DFT (r2SCAN) gives Ba₃Zn₂Ge₄ (C2/m, no. 12) a V/N of 27.5 Å³/atom.
N12 gives ordered Mg₀.₅Cd₀.₂₅Hg₀.₂₅Se (Cm, no. 8) a V/N of 27.3 Å³/atom.
DFT (PBEsol) predicts that BaSn₂Ge₂ (I4/mmm, no. 139) has a V/N of 27.6 Å³/atom.
DFT (r2SCAN) predicts that SnGe (P63mc) has a V/N of 28.7 Å³/atom.